First-principles data

PBEsol run on wurtzite GaN alloyed with Zn at 2.08% of the metal sites and O at 2.08% of the non-metal sites, zero stress, single Ga₄₇ZnN₄₇O SQS, homogeneous polarization switching via the nonpolar h-BN-like phase (remark: not checked against measurements) finished: energy barrier for polarization reversal = 455.4 meV per formula unit, E_reversed − E_initial (dopants fixed in place) = 0.0 meV per formula unit
HSE06 + Boltzmann transport with a constant mean free path run on orthorhombic HfNiSi (space group Pnma, no. 62), geometry optimized at the r²SCAN level, axis convention b < a < c (remark: the same calculation in r2SCAN missed its lab check; its Fermi surface is small, so slight doping could change this greatly) finished: apparent Hall density at T = 295 K based on the magnitude of the average R_H = 0.131 ×10²² cm⁻³, Hall mobility per nanometre of carrier mean free path (T = 295 K) = 3.14 cm²/Vs
r²SCAN+rVV10 run on bare Cu(111) following hydrogen adsorption, 13.7 × 10¹⁴ cm⁻² H added, 0.66 nm² surface cell (remark: from a provisional projection) finished: avg. H-Cu ICOHP (fcc hollow, added H bonded to 3 Cu) = -1.31 eV, mean hydrogen–copper bond order from ICOBI for added hydrogen bound to 3 copper atoms in a face-centered cubic hollow site = 0.16
ωB97X-D3(BJ) run on gaseous CoH2F⁻, quartet, anion of: fluorodihydridocobalt (remark: a structure keeps a stray imaginary mode) finished: zero point energy (ZPE) = 0.265 eV
r²SCAN+rVV10//rev-vdW-DF2 run on surface reaction CHC_ads → CH_ads + C_ads at the Al/Co-terminated (110) surface of CoAl (remark: not checked against measurements; the slab's lower magnetic state isn't used) finished: energy of reaction with all species adsorbed separately = 0.03 eV
transition-state theory on rev-vdW-DF2//r²SCAN+rVV10 run on bare (0001) face of ruthenium, reaction HfCl4 → HfCl3* + Cl* at a full inhibitor layer of 1-hexyne (bound by BuCCH → C6H9* + ½ H2; 6.3 per nm²), less one molecule per cell,, 1.57 nm² slab cell, gas phase at 10 Pa (remark: not checked against measurements; from a constrained structure, not a true saddle; the top may be a constrained point on the way into the layer; with estimated vibrations) finished: Arrhenius activation energy of the surface reaction starting from the adsorbed state at 250 °C = 1.34 eV, log10 k_fwd (k_fwd in s⁻¹, adsorbed reactant) at 250 °C = -1.0, log10 of the reverse rate constant in s⁻¹ at 250 °C = 12.8, log10 of the forward turnover frequency in s⁻¹ at 250 °C, neglecting the reverse reaction = -11.3
r2SCAN run on ZrO₂:Nd (Pca2₁, 6.25% cation-site substitution, 1.56% of O sites vacant for charge balance), unstressed, one Zr₃₀Nd₂O₆₃ SQS, uniform polarization inversion, SA-type oxygen displacement across the cation planes, Pbcm structure on the path (remark: the same calculation in r2SCAN+rVV10 missed its lab check; real films switch at far lower fields) finished: intrinsic coercive field from the maximum slope of the switching path, forward = 15.1 MV/cm, E_c,int from the path's maximum slope, backward direction = 14.6 MV/cm
a mean-field microkinetic model on optB88-vdW//rev-vdW-DF2 (worse than guessing on published processes) run on thermal ALD of RuAl on Al-terminated RuAl(100) from Ru(EtCp)2, then Al(CH3)3, then H2, doses: 10 Pa for 2 s then 100 Pa for 10 s then 100 Pa for 10 s, with 5 s purges (remark: this model missed its lab check; depends on steps whose barriers are unknown; the model has no sink for the precursor's carbon, so any that stays limits growth; no growth of RuAl, with solid C favoured; that may be false, as this functional puts deposition too far uphill) finished: net areal density of Al atoms added per cycle at 100 °C = 0.00 atoms/nm², net areal density of Ru atoms added per cycle at 100 °C = 0.00 atoms/nm²